Simulation summary

When La8Co2Pt3 (space group C2/m) is calculated with r2SCAN, the total magnetic moment per atom is 0.00 μB per atom.